Computed values

DFT-r2SCAN gives the Ga_{In} defect (site 4 of 4) in Au3BiIn4Sn (P3m1) (1 in 16) a density of states within about 0.4 eV of the Fermi energy of 0.340 states/eV per atom.

SG4 gives Bi substituting for Sn in NbMoSn4 (I4/mcm) (1 in 16) a density of states within about 0.4 eV of the Fermi energy of 0.593 states/eV per atom.

DFT-PBEsol gives the In_{Si} defect in LaSiZn (P63/mmc) (1 in 12) a density of states within about 0.4 eV of the Fermi energy of 0.668 states/eV per atom.

rMS-RPBEl predicts that the neutral V_{Pd} defect (site 4 of 4) in Nb2Pd9Y (I4/mmm) (24-atom cell) has a density of states within about 0.4 eV of the Fermi energy of 0.478 states/eV per atom.

r²SCAN+SOC gives the neutral V_{W} defect (next to 6 Se) in Se6TaTe2W3 (P-6m2) (36-atom cell) a density of states within about 0.4 eV of the Fermi energy of 0.475 states/eV per atom.

DFT-HSE06 gives a neutral Pt vacancy (next to 6 La and 1 Ru) in La6RuPt2Pd (R3) (30-atom cell) a density of states within about 0.4 eV of the Fermi energy of 0.710 states/eV per atom.

DFT-r2SCAN predicts that CN2Zr8 (C2/m) has a density of states within about 0.4 eV of the Fermi energy of 0.601 states/eV per atom.

DFT-r2SCAN gives the Ga_{Ge} defect (site 2 of 2) in Ge3Sr (I4/mmm) (1 in 24) a density of states within about 0.4 eV of the Fermi energy of 0.377 states/eV per atom.

r²SCAN+D3(BJ) predicts that AsCu3S2Se2 (Fmm2) has a density of states within about 0.4 eV of the Fermi energy of 0.250 states/eV per atom.

DFT-r2SCAN predicts that SnTi2Zn (I4/mmm) has a density of states within about 0.4 eV of the Fermi energy of 0.706 states/eV per atom.

DFT-PBEsol predicts that the neutral Mg_{Ni} defect in InMgNi2 (P4/mmm) (32-atom cell) has a density of states within about 0.4 eV of the Fermi energy of 0.514 states/eV per atom.

DFT-r2SCAN predicts that the Zn_{Ga} defect (4-fold site) in Ga2PdY2 (C2/m) (8.33% Zn) has a density of states within about 0.4 eV of the Fermi energy of 0.648 states/eV per atom.

SOGGA predicts that Al4Ir7RuTi4 (I41/amd) (far pair) has a density of states within about 0.4 eV of the Fermi energy of 0.311 states/eV per atom.

r²SCAN+SOC gives Ag5Hf (P4/mmm) a density of states within about 0.4 eV of the Fermi energy of 0.484 states/eV per atom.

optB88-vdW gives the neutral V_{Al} defect (9-fold site) in Al5Rh (I4/mcm) (48-atom cell) a density of states within about 0.4 eV of the Fermi energy of 0.335 states/eV per atom.

DFT-HSE06 predicts that Ru substituting for In in AuIn2 (Fm-3m) (25% Ru) has a density of states within about 0.4 eV of the Fermi energy of 0.470 states/eV per atom.

DFT-PBEsol predicts that Mg5Pt20Zn14Sn (I4/m) (remark: doubtful) has a density of states within about 0.4 eV of the Fermi energy of 0.236 states/eV per atom.

DFT (LDA) gives the Ir_{Rh} defect in NbPdPtRh (I-4m2) (20% Ir) a density of states within about 0.4 eV of the Fermi energy of 0.697 states/eV per atom.

DFT-PBEsol predicts that the In_{Cr} defect in Cr2Ti (Fd-3m) (1 in 16) has a density of states within about 0.4 eV of the Fermi energy of 0.866 states/eV per atom.

vdW-DF2 gives Ti6CoNi5 (C2/m) a density of states within about 0.4 eV of the Fermi energy of 1.065 states/eV per atom.

DFT-PBEsol predicts that CuNb5O6 (P4/mmm) (far pair) has a density of states within about 0.4 eV of the Fermi energy of 0.325 states/eV per atom and a pair binding energy (negative = bound) of -0.448 eV.

DFT-PBEsol predicts that the Sc_{Ta} defect in NiTa3 (Pm-3n) (1 in 24) has a density of states within about 0.4 eV of the Fermi energy of 0.899 states/eV per atom.

DFT-HSE06 predicts that TiNb2Ru4Al (R-3m) has a density of states within about 0.4 eV of the Fermi energy of 0.292 states/eV per atom.

DFT-r2SCAN predicts that the neutral In_{Fe} defect in Fe4InTa (F-43m) (24-atom cell) has a density of states within about 0.4 eV of the Fermi energy of 0.623 states/eV per atom, a spin polarization ratio near the Fermi energy of -12.81 %, a M_tot per cell of 30.77 Bohr magnetons and a maximum spin magnetic moment on a single atom of 2.481 Bohr magnetons.

rev-vdW-DF2 gives the neutral Hf_{V} defect (site 2 of 2) in Ga6HfV6 (Immm) (26-atom cell) a density of states within about 0.4 eV of the Fermi energy of 0.835 states/eV per atom.

rev-vdW-DF2 gives the Zr_{Ca} defect in Au4CaMgY2 (R-3m) (1 in 4) a density of states within about 0.4 eV of the Fermi energy of 0.579 states/eV per atom.

DFT-r2SCAN gives TaV8Mo (C2/m) a density of states within about 0.4 eV of the Fermi energy of 1.364 states/eV per atom and a mixing enthalpy with respect to C2/m V9Mo and C2/m Ta9Mo of 19.97 meV/atom.

DFT (LDA) predicts that the Sn_{Ge} defect (9-fold site) in Ge6Y5 (Cmmm) (1 in 18) has a density of states within about 0.4 eV of the Fermi energy of 0.467 states/eV per atom.

OFR2 predicts that the neutral V_{Ta} defect (site 3 of 3) in Al2C4Ta5W (P-3m1) (48-atom cell) has a density of states within about 0.4 eV of the Fermi energy of 0.368 states/eV per atom.

DFT (LDA) gives the neutral Ag_{Ir} defect in Ag3Co3CuIr (P-4m2) (32-atom cell) a density of states within about 0.4 eV of the Fermi energy of 1.075 states/eV per atom, a spin polarization ratio near the Fermi energy of -60.99 %, a M_tot per cell of 21.54 Bohr magnetons and a maximum spin magnetic moment on a single atom of 1.670 Bohr magnetons.

GAM gives the Ga_{Ge} defect in Ge2Ir (Fm-3m) (1 in 16) a density of states within about 0.4 eV of the Fermi energy of 0.461 states/eV per atom.

DFT-r2SCAN gives Fe13Ge3 (Pm-3m) a density of states within about 0.4 eV of the Fermi energy of 0.642 states/eV per atom, a spin polarization ratio near the Fermi energy of -44.17 % and a maximum spin magnetic moment on a single atom of 2.875 Bohr magnetons.